crystal; symmetry; case; method; remark; me* [m_0]; lab value
SnMgO3; Cmcm; -; TPSS; -; 0.24; -
Ga7P5As2; I-4m2; -; r²SCAN; doubtful; 0.30; -
perovskite NiKF3; Pm-3m; +1.5% biaxial strain in the (001) plane; r²SCAN; -; 2.44; -
Kr; P63/mmc; -1% uniaxial strain along [1-100]; r²SCAN+D3(BJ); -; 0.47; unstrained Kr (solid, Fm-3m): electron mass = 0.5 m_e (from Wannier series of methyl iodide impurity, impurity absorption spectra)
TiZrHfO6; I4mm; -; MS-B86bl; -; 1.93; -
Sn3Ge3Cl16; P1; -; HSE; -; 1.43; -
C4HN5; P21/c; +0.5% uniaxial strain along [100]; r²SCAN+D3(BJ); -; 2.57; -
C16H4Cl4N4; P-1; -; HSE06+D3(BJ); -; 3.79; -